Relaxed structures from a DFT study of an adatom of Si on free-standing monolayer 1T-SnS2

They can include metastable forms and reference structures, such as a clean host or a free molecule. Learned potentials proposed many of the starting structures, and made any amorphous part.

A slab (S72SiSn36, charge -1, net moment 1 μB), relaxed in r2SCAN+rVV10:
109
Lattice="21.931 0 0 -10.9655 18.9928 0 0 0 19" pbc="T T F"
S 1.858 1.045 7.384
S 5.51 1.06 7.43
S 9.141 1.052 7.44
S 12.795 1.061 7.427
S 16.424 1.05 7.377
S 20.128 1.066 7.36
S 0.011 4.241 7.382
S 3.717 4.247 7.392
S 7.326 4.214 7.435
S 10.966 4.221 7.435
S 14.574 4.244 7.389
S 18.283 4.247 7.384
S -1.827 7.392 7.424
S 1.85 7.4 7.427
S 5.492 7.393 7.434
S 9.152 7.39 7.438
S 12.789 7.395 7.436
S 16.453 7.401 7.43
S 3.658 10.546 7.438
S 7.319 10.54 7.436
S 10.975 10.534 7.438
S -3.652 10.551 7.441
S 0.012 10.557 7.439
S 14.634 10.552 7.445
S -5.475 13.712 7.442
S -1.815 13.72 7.442
S 1.825 13.713 7.436
S 5.494 13.709 7.427
S 9.142 13.658 7.392
S 12.812 13.708 7.433
S -7.302 16.869 7.428
S -3.638 16.878 7.441
S -0.001 16.872 7.438
S 3.664 16.879 7.423
S 7.299 16.854 7.38
S 10.999 16.863 7.389
Sn -1.818 3.212 8.762
Sn 1.923 3.213 8.817
Sn 16.367 3.213 8.812
Sn 9.145 15.725 8.817
Sn -10.915 18.969 8.766
Sn 7.279 18.969 8.757
Sn 5.514 3.161 8.901
Sn 9.146 3.161 8.912
Sn 12.776 3.162 8.899
Sn 3.673 6.35 8.899
Sn 7.322 6.331 8.908
Sn 10.969 6.331 8.909
Sn 14.617 6.349 8.901
Sn -3.654 6.35 8.894
Sn 0.013 6.351 8.891
Sn -5.474 9.501 8.911
Sn -1.82 9.5 8.905
Sn 1.834 9.502 8.906
Sn 5.488 9.495 8.91
Sn 9.145 9.49 8.911
Sn 12.802 9.495 8.915
Sn 7.305 12.64 8.899
Sn 10.986 12.64 8.904
Sn -7.296 12.657 8.912
Sn -3.646 12.661 8.912
Sn 0.006 12.661 8.909
Sn 3.656 12.658 8.905
Sn -9.115 15.809 8.899
Sn -5.47 15.822 8.908
Sn -1.819 15.823 8.911
Sn 1.832 15.823 8.903
Sn 5.476 15.812 8.891
Sn -7.28 18.984 8.895
Sn -3.641 18.985 8.909
Sn 0.003 18.986 8.907
Sn 3.644 18.986 8.89
S 14.612 2.106 10.35
S -1.826 5.248 10.324
S -9.152 17.941 10.329
S 5.499 17.939 10.324
S -0.115 2.042 10.37
S 18.419 2.047 10.376
S 3.679 2.111 10.355
S 7.313 2.109 10.379
S 10.977 2.115 10.379
S 1.843 5.286 10.354
S 5.481 5.267 10.366
S 9.149 5.273 10.379
S 12.797 5.265 10.367
S 16.457 5.283 10.354
S -3.655 8.433 10.377
S 0.014 8.44 10.375
S 3.659 8.436 10.377
S 7.32 8.443 10.378
S 10.967 8.436 10.38
S 14.631 8.44 10.381
S -5.48 11.599 10.385
S -1.815 11.603 10.38
S 1.828 11.601 10.379
S 5.497 11.604 10.378
S 9.138 11.603 10.368
S 12.802 11.604 10.383
S -7.312 14.768 10.38
S -3.645 14.775 10.381
S 0.006 14.769 10.378
S 3.673 14.776 10.373
S 7.305 14.759 10.352
S 10.984 14.767 10.358
S -5.472 17.939 10.378
S -1.825 17.928 10.382
S 1.845 17.94 10.374
S 9.157 18.086 10.381
Si 20.108 1.055 11.64

A slab (S72SiSn36, charge -2), relaxed in r2SCAN+rVV10:
109
Lattice="21.931 0 0 -10.9655 18.9928 0 0 0 19" pbc="T T F"
S 20.342 1.537 7.138
S 18.275 4.59 7.796
S 16.244 0.942 7.851
S 7.311 16.378 8.095
S 10.9 16.815 8.124
S 12.712 1.057 8.206
S 14.546 4.286 8.229
S 16.406 7.503 8.232
S 3.612 16.777 8.209
S 9.108 1.06 8.336
S 2.033 1.217 8.281
S 10.932 4.242 8.335
S 12.766 7.418 8.332
S -1.754 7.481 8.298
S -3.639 10.596 8.314
S 14.603 10.613 8.316
S -5.463 13.734 8.319
S -1.801 13.709 8.34
S 12.79 13.785 8.348
S -7.268 16.895 8.315
S -3.64 16.888 8.336
S -0.019 16.858 8.292
S 5.476 1.055 8.427
S 7.289 4.232 8.431
S 0.259 4.25 8.368
S 9.116 7.394 8.422
S 7.303 10.528 8.448
S 0.055 10.556 8.408
S 10.954 10.552 8.381
S 5.447 13.601 8.391
S 1.835 13.658 8.376
S 9.16 13.681 8.397
S 3.643 4.212 8.546
S 1.865 7.381 8.486
S 5.47 7.371 8.498
S 3.657 10.496 8.473
Sn 21.751 0.204 8.617
Sn 19.982 3.337 8.898
Sn 7.289 18.883 8.99
Sn 16.447 3.137 9.596
Sn -3.671 6.387 9.642
Sn 3.684 18.988 9.552
Sn 10.991 -0.001 9.744
Sn 12.814 3.156 9.724
Sn 14.636 6.348 9.739
Sn 5.473 15.81 9.723
Sn 9.156 3.16 9.832
Sn 10.986 6.331 9.835
Sn -5.487 9.528 9.761
Sn -1.823 9.517 9.807
Sn 12.796 9.519 9.808
Sn -7.307 12.695 9.788
Sn -3.645 12.673 9.789
Sn 0.012 12.666 9.846
Sn 10.972 12.685 9.836
Sn -5.463 15.829 9.793
Sn -1.807 15.83 9.787
Sn 1.841 15.823 9.757
Sn -9.103 15.895 9.821
Sn 9.124 15.871 9.824
Sn -3.633 18.988 9.832
Sn 5.509 3.15 9.925
Sn 7.322 6.327 9.925
Sn -0.017 6.352 9.88
Sn 1.833 9.486 9.941
Sn 5.492 9.487 9.95
Sn 9.149 9.503 9.892
Sn 3.663 12.642 9.903
Sn 7.323 12.669 9.883
Sn -7.308 18.936 9.896
Sn 3.658 6.305 9.998
Sn 1.843 3.097 10.09
S 19.107 1.959 10.784
S 5.602 18.029 10.915
Si 20.878 0.69 10.955
S -1.893 5.153 10.982
S 14.547 2.011 11.127
S 1.893 17.949 11.145
S 10.998 2.105 11.228
S 12.826 5.264 11.233
S 16.472 5.448 11.161
S -3.657 8.452 11.203
S 14.618 8.474 11.228
S -5.477 11.618 11.246
S 10.985 14.814 11.249
S -9.134 17.923 11.189
S 7.364 2.092 11.333
S 9.175 5.268 11.329
S 10.989 8.444 11.313
S -1.83 11.625 11.285
S 9.155 11.612 11.346
S 12.804 11.638 11.275
S -7.276 14.765 11.262
S -3.63 14.773 11.258
S 0.017 14.79 11.268
S 3.677 14.815 11.27
S 7.292 14.807 11.287
S -5.418 17.901 11.303
S -1.776 17.934 11.254
S 3.757 2.056 11.405
S 1.791 5.274 11.439
S 5.525 5.259 11.423
S 3.657 8.438 11.432
S 7.339 8.44 11.39
S -0.025 8.451 11.356
S 1.823 11.621 11.37
S 5.505 11.607 11.387
S 9.218 17.808 11.639
S 0.345 2 11.862

A slab (S72SiSn36, charge -2), relaxed in r2SCAN+rVV10:
109
Lattice="21.931 0 0 -10.9655 18.9928 0 0 0 19" pbc="T T F"
S 5.492 7.387 7.641
S -0.016 10.561 7.634
S 3.668 10.557 7.616
S 7.314 10.565 7.639
S -1.829 13.703 7.64
S 1.821 13.719 7.622
S 5.483 13.706 7.633
S 0.012 16.897 7.631
S 3.641 16.896 7.644
S 5.492 1.038 7.707
S 1.925 1.111 7.722
S 9.145 1.064 7.655
S 12.808 1.053 7.657
S 16.467 1.06 7.722
S 20.016 1.108 7.705
S 3.643 4.235 7.701
S 7.337 4.234 7.659
S 10.972 4.239 7.66
S 14.661 4.231 7.688
S 18.289 4.23 7.745
S -1.822 7.38 7.687
S 1.825 7.37 7.658
S 9.158 7.38 7.651
S 12.811 7.395 7.671
S 16.466 7.37 7.685
S -3.641 10.562 7.657
S 10.997 10.58 7.676
S 14.618 10.576 7.682
S -5.484 13.729 7.689
S 9.15 13.734 7.706
S 12.81 13.725 7.737
S 10.963 16.785 7.698
S -3.668 16.891 7.669
S 7.323 16.895 7.699
S 0.028 4.223 7.757
S -7.289 16.909 7.757
Sn 10.946 18.98 8.797
Sn 7.342 0.003 9.142
Sn 10.972 0.001 9.113
Sn 9.154 3.175 9.129
Sn 12.805 3.175 9.14
Sn 7.325 6.342 9.121
Sn 10.978 6.34 9.128
Sn 3.672 6.36 9.129
Sn -5.474 9.503 9.144
Sn -1.823 9.504 9.124
Sn 1.832 9.505 9.099
Sn 5.486 9.503 9.095
Sn 9.15 9.505 9.126
Sn 12.802 9.505 9.147
Sn 7.297 12.648 9.12
Sn -3.648 12.664 9.128
Sn 0.002 12.664 9.096
Sn 3.653 12.661 9.086
Sn -1.82 15.829 9.112
Sn 1.824 15.827 9.095
Sn 5.466 15.818 9.13
Sn 3.636 18.99 9.136
Sn 3.72 0.005 9.246
Sn 1.864 3.222 9.242
Sn 5.509 3.181 9.158
Sn 16.455 3.17 9.192
Sn -3.651 6.35 9.176
Sn 14.63 6.338 9.153
Sn 0.011 6.352 9.173
Sn -7.292 12.66 9.174
Sn 10.972 12.668 9.179
Sn -5.459 15.828 9.18
Sn 9.087 15.802 9.23
Sn 7.265 18.96 9.239
Sn -1.824 3.204 9.279
Sn -9.102 15.813 9.273
S 7.36 2.114 10.611
S 10.963 2.105 10.593
S 14.618 2.103 10.623
S 5.507 5.322 10.603
S 9.154 5.289 10.591
S 12.79 5.3 10.608
S 16.444 5.292 10.642
S 1.886 5.362 10.646
S 7.3 8.445 10.579
S 10.982 8.431 10.602
S 14.612 8.44 10.618
S -3.638 8.457 10.618
S 0 8.469 10.604
S 3.682 8.463 10.576
S -5.464 11.613 10.619
S -1.812 11.615 10.585
S 1.828 11.626 10.562
S 5.465 11.588 10.568
S 9.129 11.609 10.609
S 12.803 11.598 10.635
S 3.618 14.75 10.575
S 7.262 14.683 10.624
S -3.634 14.757 10.613
S 0.019 14.761 10.57
S 1.803 17.931 10.583
S 5.384 17.94 10.632
S -1.797 17.952 10.593
S 3.693 2.135 10.676
S 18.248 2.092 10.694
S -1.838 5.366 10.681
S -7.24 14.716 10.681
S 10.932 14.756 10.685
S -5.382 17.945 10.654
S 8.794 17.733 10.81
S 0.095 2.436 10.913
S -8.81 17.857 10.911
Si 0.136 0.087 11.384

A slab (S72SiSn36, charge -2), relaxed in r2SCAN+rVV10:
109
Lattice="21.931 0 0 -10.9655 18.9928 0 0 0 19" pbc="T T F"
S 20.335 1.542 7.142
S 18.267 4.585 7.81
S 16.237 0.94 7.865
S 7.301 16.374 8.105
S 10.889 16.811 8.121
S 12.708 1.053 8.217
S 14.54 4.282 8.241
S 16.4 7.497 8.241
S 3.606 16.773 8.224
S 9.106 1.056 8.337
S 2.024 1.214 8.274
S 10.929 4.238 8.341
S 12.761 7.413 8.338
S -1.762 7.476 8.308
S -3.645 10.589 8.32
S 14.597 10.606 8.317
S -5.468 13.727 8.315
S -1.804 13.703 8.345
S 12.783 13.778 8.343
S -7.274 16.89 8.304
S -3.642 16.883 8.331
S -0.022 16.854 8.3
S 5.472 1.052 8.418
S 7.285 4.229 8.43
S 0.251 4.252 8.371
S 9.111 7.39 8.426
S 10.947 10.547 8.383
S 0.048 10.552 8.419
S 5.439 13.598 8.404
S 1.83 13.654 8.389
S 9.15 13.677 8.401
S 3.637 4.21 8.543
S 1.857 7.379 8.493
S 5.463 7.369 8.502
S 3.649 10.494 8.484
S 7.295 10.525 8.454
Sn 21.742 0.201 8.615
Sn 19.977 3.335 8.91
Sn 7.283 18.879 8.996
Sn 16.44 3.135 9.611
Sn 3.678 18.984 9.567
Sn 12.808 3.152 9.735
Sn 14.629 6.344 9.749
Sn -3.679 6.382 9.654
Sn 5.467 15.806 9.738
Sn 9.15 3.156 9.834
Sn 10.979 6.327 9.84
Sn -5.493 9.524 9.768
Sn -1.83 9.513 9.817
Sn 12.789 9.515 9.811
Sn -7.313 12.691 9.784
Sn -3.651 12.669 9.791
Sn 10.965 12.68 9.835
Sn -5.469 15.825 9.784
Sn -1.814 15.825 9.789
Sn 1.835 15.819 9.771
Sn -9.11 15.891 9.812
Sn 9.118 15.867 9.829
Sn -3.64 18.983 9.826
Sn 0.02 18.988 9.752
Sn 5.503 3.146 9.92
Sn -0.023 6.348 9.889
Sn 7.316 6.323 9.927
Sn 9.143 9.499 9.896
Sn 3.656 12.638 9.917
Sn 0.005 12.662 9.856
Sn 7.316 12.665 9.891
Sn -7.315 18.932 9.883
Sn 3.652 6.301 10.001
Sn 1.826 9.482 9.951
Sn 5.485 9.483 9.958
Sn 1.837 3.093 10.086
S 19.1 1.946 10.788
S 5.598 18.026 10.927
Si 20.873 0.681 10.956
S -1.899 5.145 10.991
S 14.539 2.008 11.141
S 10.989 2.101 11.235
S 12.817 5.261 11.242
S 16.464 5.447 11.174
S -3.665 8.449 11.213
S 14.61 8.472 11.234
S -5.485 11.617 11.247
S 10.983 14.81 11.247
S -9.14 17.919 11.179
S 1.885 17.946 11.157
S 7.355 2.086 11.329
S 9.167 5.262 11.332
S 10.983 8.441 11.317
S -1.84 11.622 11.292
S 9.151 11.607 11.349
S 12.799 11.636 11.274
S -7.283 14.763 11.254
S -3.64 14.77 11.256
S 0.007 14.786 11.277
S 3.67 14.811 11.284
S 7.289 14.802 11.297
S -5.427 17.897 11.293
S -1.787 17.93 11.255
S 3.75 2.049 11.397
S 1.786 5.267 11.442
S 5.518 5.252 11.423
S -0.032 8.446 11.366
S 3.652 8.431 11.439
S 7.333 8.434 11.394
S 1.815 11.616 11.381
S 5.5 11.602 11.397
S 9.218 17.8 11.648
S 0.338 1.996 11.858

A slab (S72SiSn36, charge -2, net moment 2 μB), relaxed in r2SCAN+rVV10:
109
Lattice="21.931 0 0 -10.9655 18.9928 0 0 0 19" pbc="T T F"
S 20.106 1.301 7.244
S 18.228 4.52 7.715
S 16.239 0.957 7.801
S 10.911 16.767 8.04
S 12.709 1.063 8.118
S 2.009 1.2 8.126
S -1.774 7.447 8.14
S 16.381 7.472 8.096
S 7.374 16.606 8.069
S 3.626 16.818 8.141
S 9.104 1.057 8.202
S 0.216 4.187 8.2
S 10.918 4.248 8.208
S 14.573 4.254 8.172
S 12.752 7.413 8.198
S -3.641 10.582 8.163
S 0.037 10.557 8.239
S 10.947 10.577 8.238
S 14.588 10.603 8.175
S -5.467 13.721 8.182
S -1.801 13.7 8.196
S 1.842 13.68 8.239
S 12.784 13.76 8.223
S -7.268 16.886 8.186
S -3.645 16.888 8.196
S -0.005 16.872 8.175
S 5.464 1.036 8.271
S 7.287 4.242 8.267
S 1.85 7.356 8.295
S 5.464 7.377 8.318
S 9.102 7.39 8.267
S 3.669 10.536 8.298
S 7.287 10.563 8.293
S 5.48 13.67 8.266
S 9.144 13.731 8.295
S 3.614 4.208 8.371
Sn 21.811 0.131 8.593
Sn 19.952 3.328 8.86
Sn 7.174 18.967 9
Sn 14.597 0.014 9.511
Sn 18.234 6.38 9.496
Sn 10.963 0.002 9.637
Sn 12.773 3.171 9.637
Sn 16.421 3.168 9.632
Sn 14.605 6.356 9.626
Sn -5.496 9.522 9.618
Sn -1.825 9.506 9.646
Sn -3.644 12.662 9.645
Sn 9.129 3.166 9.692
Sn -0.024 6.334 9.695
Sn 10.956 6.342 9.7
Sn 9.132 9.509 9.743
Sn 12.781 9.52 9.67
Sn -7.307 12.68 9.657
Sn 0.01 12.66 9.697
Sn 3.662 12.659 9.75
Sn 10.974 12.68 9.711
Sn -5.456 15.817 9.658
Sn -1.813 15.824 9.655
Sn 1.831 15.826 9.653
Sn 5.475 15.836 9.658
Sn -9.084 15.873 9.712
Sn -3.643 18.985 9.691
Sn 5.497 3.152 9.76
Sn 3.653 6.311 9.808
Sn 7.304 6.334 9.761
Sn 1.829 9.485 9.758
Sn 5.484 9.495 9.777
Sn 7.322 12.676 9.759
Sn 9.163 15.864 9.791
Sn -7.292 18.925 9.756
Sn 1.851 3.095 9.938
S 19.101 1.85 10.714
S -1.91 5.124 10.841
Si 20.929 0.64 10.916
S 5.57 18.066 10.892
S 14.495 2.031 11.078
S 10.948 2.104 11.119
S 12.795 5.289 11.123
S 16.454 5.463 11.065
S -3.652 8.432 11.053
S 14.604 8.473 11.097
S -5.469 11.612 11.109
S -1.831 11.605 11.132
S 12.804 11.624 11.147
S -7.258 14.75 11.14
S -3.635 14.75 11.124
S 0.013 14.773 11.14
S -9.125 17.935 11.057
S -1.797 17.937 11.13
S 1.856 17.949 11.064
S 7.343 2.09 11.185
S 9.144 5.275 11.185
S -0.044 8.419 11.177
S 7.308 8.437 11.233
S 10.982 8.45 11.173
S 1.819 11.621 11.207
S 5.488 11.618 11.232
S 9.154 11.628 11.213
S 3.661 14.804 11.164
S 7.297 14.812 11.199
S 11.017 14.775 11.169
S -5.419 17.896 11.169
S 3.75 2.039 11.256
S 1.771 5.28 11.256
S 5.5 5.275 11.253
S 3.653 8.431 11.252
S 9.24 17.786 11.618
S 0.32 2.046 11.756

A slab (S72SiSn36), relaxed in r2SCAN+rVV10:
109
Lattice="21.931 0 0 -10.9655 18.9928 0 0 0 19" pbc="T T F"
Sn 0.001 0.001 7.453
S 2.294 1.325 8.082
S 19.638 1.324 8.078
S 10.966 16.346 8.079
S 5.629 1.079 8.448
S 16.302 1.078 8.446
S 0.001 4.253 8.366
S 3.748 4.335 8.449
S 18.183 4.336 8.445
S 9.085 13.579 8.445
S 12.847 13.579 8.444
S -7.282 16.867 8.366
S 7.283 16.867 8.365
S -1.84 7.418 8.531
S 1.841 7.418 8.532
S -5.461 13.69 8.53
S 5.462 13.69 8.531
S -3.62 16.879 8.532
S 3.621 16.878 8.531
S 9.179 1.066 8.585
S 12.752 1.066 8.584
S 7.36 4.249 8.568
S 10.965 4.23 8.615
S 14.572 4.249 8.565
S 5.513 7.416 8.585
S 9.146 7.381 8.614
S 12.785 7.381 8.613
S 16.419 7.416 8.581
S -3.659 10.55 8.588
S 3.66 10.549 8.59
S 7.299 10.51 8.583
S 10.965 10.494 8.564
S 14.632 10.511 8.581
S 0.001 10.562 8.582
S -1.818 13.712 8.582
S 1.819 13.712 8.583
S 0 16.888 8.591
Sn 3.688 0.04 9.743
Sn 18.244 0.04 9.739
Sn 1.879 3.173 9.743
Sn 20.053 3.174 9.738
Sn 9.157 15.779 9.739
Sn 12.775 15.778 9.738
Sn 0 6.329 9.937
Sn 10.966 12.634 9.948
Sn -5.485 15.829 9.935
Sn 5.485 15.829 9.936
Sn 7.326 0.008 10.002
Sn 14.606 0.008 10.001
Sn 5.506 3.179 9.953
Sn 16.425 3.179 9.951
Sn 3.67 6.34 10.002
Sn 18.262 6.34 10
Sn -1.825 9.496 10.038
Sn 1.825 9.496 10.04
Sn 7.31 12.645 10
Sn 14.622 12.645 9.999
Sn -3.653 12.664 10.038
Sn 3.654 12.664 10.039
Sn -1.829 15.825 10.04
Sn 1.829 15.825 10.04
Si 0.001 0 10.141
Sn 10.966 0.005 10.066
Sn 9.144 3.167 10.07
Sn 12.787 3.167 10.069
Sn 7.315 6.336 10.07
Sn 10.966 6.331 10.092
Sn 14.617 6.336 10.067
Sn 5.487 9.494 10.065
Sn 9.136 9.491 10.068
Sn 12.796 9.491 10.066
Sn 16.445 9.494 10.062
Sn 0 12.662 10.058
S -0.001 1.964 11.131
S -9.265 18.01 11.131
S 9.265 18.011 11.13
S 3.621 2.091 11.296
S 18.311 2.091 11.292
S 10.966 14.812 11.292
S -1.795 5.181 11.355
S 1.795 5.181 11.357
S -7.376 14.848 11.354
S 7.377 14.848 11.355
S -5.581 17.956 11.357
S 5.582 17.957 11.355
S 7.282 2.111 11.484
S 10.966 2.107 11.545
S 14.65 2.111 11.482
S 5.469 5.251 11.484
S 9.131 5.272 11.547
S 12.802 5.272 11.545
S 16.462 5.251 11.481
S -3.641 8.42 11.505
S 0 8.401 11.476
S 3.641 8.42 11.508
S 7.308 8.444 11.544
S 14.624 8.443 11.541
S 10.966 8.451 11.544
S -5.494 11.629 11.505
S -1.832 11.604 11.515
S 1.833 11.604 11.516
S 5.495 11.63 11.507
S 9.154 11.632 11.48
S 12.778 11.631 11.479
S -3.691 14.792 11.475
S 0 14.777 11.516
S 3.691 14.793 11.476
S -1.853 17.936 11.508
S 1.854 17.936 11.507

A slab (S72SiSn36), relaxed in HSE06:
109
Lattice="21.9573 0 0 -10.9787 19.0156 0 0 0 19" pbc="T T F"
Sn 0.004 -0.002 7.461
S 2.298 1.331 8.106
S 19.665 1.329 8.117
S 10.981 16.36 8.103
S -0.002 4.263 8.408
S -7.289 16.886 8.399
S 7.292 16.89 8.4
S 5.637 1.08 8.47
S 16.326 1.082 8.477
S 3.752 4.345 8.475
S 18.208 4.344 8.484
S 9.097 13.593 8.473
S 12.866 13.592 8.475
S 9.19 1.065 8.602
S 12.772 1.066 8.604
S 10.981 4.235 8.627
S 7.367 4.255 8.583
S 14.595 4.255 8.589
S -1.84 7.429 8.574
S 1.841 7.429 8.57
S 5.516 7.427 8.608
S 9.157 7.393 8.629
S 12.805 7.393 8.633
S 16.444 7.427 8.615
S 7.307 10.527 8.607
S 10.981 10.51 8.588
S 14.654 10.527 8.613
S -3.659 10.563 8.629
S 0 10.576 8.623
S 3.661 10.564 8.623
S -5.466 13.706 8.567
S -1.82 13.727 8.619
S 1.82 13.728 8.617
S 5.469 13.709 8.563
S -3.626 16.896 8.561
S 0.001 16.905 8.617
S 3.627 16.898 8.562
Sn 9.172 15.798 9.75
Sn 3.692 0.043 9.752
Sn 18.27 0.043 9.758
Sn 1.883 3.176 9.756
Sn 20.077 3.177 9.765
Sn 12.789 15.797 9.751
Sn 7.336 0.009 10.009
Sn 14.624 0.009 10.012
Sn 5.514 3.184 9.957
Sn 16.446 3.184 9.966
Sn 0.001 6.338 9.965
Sn 3.676 6.349 10.017
Sn 18.284 6.349 10.024
Sn 10.98 12.65 9.962
Sn 7.32 12.661 10.013
Sn 14.641 12.661 10.019
Sn -5.49 15.848 9.955
Sn 5.493 15.849 9.954
Si 0.002 0.001 10.138
Sn 10.98 0.006 10.07
Sn 9.156 3.171 10.067
Sn 12.803 3.171 10.07
Sn 7.325 6.344 10.07
Sn 10.98 6.339 10.09
Sn 14.636 6.344 10.077
Sn -1.826 9.509 10.066
Sn 1.829 9.51 10.062
Sn 5.495 9.506 10.076
Sn 9.148 9.503 10.072
Sn 12.812 9.502 10.076
Sn 16.465 9.506 10.083
Sn -3.657 12.681 10.062
Sn 0.001 12.679 10.081
Sn 3.66 12.681 10.057
Sn -1.83 15.845 10.055
Sn 1.832 15.845 10.055
S 0.004 1.961 11.132
S -9.276 18.034 11.126
S 9.283 18.034 11.128
S 3.631 2.096 11.291
S 18.329 2.094 11.3
S 10.98 14.828 11.291
S -1.798 5.189 11.366
S 1.804 5.186 11.36
S -7.386 14.866 11.356
S 7.389 14.865 11.352
S -5.584 17.983 11.352
S 5.586 17.981 11.355
S 7.296 2.117 11.47
S 10.979 2.113 11.529
S 14.663 2.116 11.476
S 5.483 5.258 11.474
S 9.144 5.278 11.528
S 12.814 5.278 11.532
S 16.477 5.258 11.482
S -3.647 8.432 11.514
S 0.003 8.414 11.488
S 3.651 8.431 11.508
S 7.321 8.452 11.533
S 10.979 8.458 11.532
S 14.638 8.452 11.539
S -5.501 11.644 11.511
S -1.833 11.621 11.525
S 1.838 11.621 11.522
S 5.505 11.643 11.504
S 9.165 11.642 11.475
S 12.793 11.643 11.478
S -3.693 14.814 11.48
S 0.001 14.799 11.519
S 3.695 14.812 11.478
S -1.853 17.963 11.5
S 1.855 17.962 11.501

A slab (S72SiSn36, charge +1, net moment 1 μB), relaxed in HSE06:
109
Lattice="21.9573 0 0 -10.9787 19.0156 0 0 0 19" pbc="T T F"
S 2.014 1.162 7.874
S 19.946 1.162 7.874
S 10.98 16.691 7.875
S 5.508 1.054 8.067
S 9.155 1.055 8.076
S 12.805 1.055 8.076
S 16.451 1.054 8.067
S 0.001 4.211 8.089
S 3.668 4.243 8.066
S 7.331 4.232 8.06
S 10.98 4.225 8.068
S 14.629 4.231 8.061
S 18.291 4.242 8.066
S -1.823 7.397 8.084
S 1.825 7.397 8.084
S 5.492 7.4 8.075
S 9.15 7.395 8.068
S 12.81 7.395 8.068
S 16.468 7.4 8.075
S -3.657 10.566 8.084
S 0.001 10.566 8.09
S 3.659 10.566 8.084
S 7.317 10.56 8.075
S 10.98 10.552 8.06
S 14.643 10.561 8.075
S -5.484 13.738 8.086
S -1.828 13.733 8.091
S 1.829 13.733 8.09
S 5.485 13.738 8.084
S 9.139 13.718 8.066
S 12.821 13.719 8.067
S -7.333 16.911 8.092
S -3.661 16.897 8.086
S 0.001 16.901 8.085
S 3.662 16.897 8.085
S 7.333 16.911 8.09
Sn 0.001 0 8.588
Sn 3.715 0 9.521
Sn 7.344 -0.002 9.531
Sn 10.98 -0.001 9.532
Sn 18.244 -0.002 9.52
Sn -1.855 3.218 9.519
Sn 1.857 3.218 9.519
Sn 5.516 3.184 9.503
Sn 9.157 3.172 9.523
Sn 12.803 3.172 9.523
Sn 16.444 3.184 9.503
Sn 7.326 6.343 9.523
Sn 10.98 6.338 9.52
Sn 14.633 6.343 9.523
Sn -3.669 6.361 9.53
Sn 0.001 6.367 9.544
Sn 3.671 6.361 9.53
Sn -5.487 9.508 9.532
Sn -1.829 9.516 9.539
Sn 1.83 9.516 9.538
Sn 5.489 9.508 9.531
Sn 9.149 9.5 9.523
Sn 12.81 9.5 9.523
Sn 10.98 12.647 9.503
Sn -7.304 12.657 9.531
Sn -3.652 12.673 9.539
Sn 0.001 12.677 9.544
Sn 3.653 12.673 9.538
Sn 7.306 12.656 9.53
Sn -9.12 15.799 9.52
Sn -5.464 15.832 9.546
Sn -1.822 15.842 9.54
Sn 1.824 15.842 9.539
Sn 5.466 15.832 9.545
Sn 9.121 15.798 9.519
Sn 3.636 19.013 9.531
S 3.642 2.103 10.941
S 18.319 2.102 10.94
S 10.979 14.81 10.941
S 7.314 2.119 10.971
S 10.98 2.114 10.978
S 14.646 2.118 10.971
S -1.836 5.292 10.983
S 1.839 5.293 10.982
S 5.492 5.274 10.97
S 9.15 5.282 10.972
S 12.81 5.282 10.972
S 16.468 5.274 10.971
S -3.66 8.456 10.987
S 0.001 8.458 10.996
S 3.663 8.456 10.987
S 7.321 8.451 10.977
S 10.98 8.451 10.971
S 14.638 8.45 10.978
S -5.485 11.617 10.988
S -1.829 11.62 10.995
S 1.831 11.62 10.994
S 5.487 11.616 10.987
S 9.158 11.623 10.97
S 12.801 11.623 10.971
S -7.314 14.778 10.984
S -3.653 14.787 10.998
S 0.001 14.791 10.995
S 3.655 14.786 10.997
S 7.315 14.777 10.983
S -5.477 17.961 10.984
S -1.824 17.959 10.988
S 1.826 17.958 10.988
S 5.479 17.961 10.984
Si 0 0.001 11.106
S 0.003 2.283 11.123
S -9.005 17.875 11.126
S 9.006 17.872 11.124
